Formula  Symmetry  Case  Theory  Remark  Result
Mg<sub>6</sub>TeS<sub>5</sub>  P31m, No. 157  -  r2SCAN  doubtful  m<sub>h</sub>* (harmonic average over directions) 0.899 m_0
MoSi2-type Au<sub>2</sub>Al  -  (110)-plane biaxial strain: +1%  r2SCAN  without LO-TO splitting  top zone-centre optical mode 209 cm^-1
LaTa<sub>2</sub>Ge<sub>2</sub>  I4/mmm, No. 139  -  MACE-MPA-0 (machine-learned potential)  -  bulk modulus K 140 GPa
RuSF  P3m1  -  r²SCAN-L  -  DOS within ~0.2 eV of E<sub>F</sub> 0.643 states/eV per atom; Fermi velocity averaged over the Fermi surface 1.397 10⁵ m/s; spin polarisation in the vicinity of the Fermi level -43.98 %; largest single-site spin moment (m<sub>max</sub>) 0.544 μB
OsP<sub>2</sub>  Pnnm, No. 58  lattice parameters set to OsAs<sub>2</sub> values  r2SCAN  -  nearest-neighbor distance averaged over all atoms 2.440 Å; avg. NN distance at the P site (4 neighbors) 2.468 Å
YSc2InN  P4/mmm  -  HSE06  -  DOS within ~0.2 eV of E<sub>F</sub> 0.402 states/eV per atom; arithmetic mean of the Voigt and Reuss shear moduli 82.18 GPa; polycrystalline Young's modulus (Hill) 195.7 GPa; C11 204.5 GPa; C12 68.65 GPa; C13 45.11 GPa
BaPdS2O6  C2/c  -  PBEsol  -  calculated band gap E<sub>g</sub> 1.28 eV
CuSnO2  P63/mmc  -  r2SCAN  -  ρ 6.952 g cm⁻³; nearest-neighbor distance averaged over all atoms 2.060 Å; cell parameter a 3.081 Å; unit-cell parameter c 12.45 Å; avg. NN distance at the Cu site (6 neighbors) 2.047 Å